First-principles data

ordered Zn2In0.5Ga0.5 in No. 216 / DFT (r2SCAN) / mean Bader basin volume (Zn): 15.4 Å³ / mean Bader basin volume (In): 21.3 Å³ / mean Bader basin volume (Ga): 19.5 Å³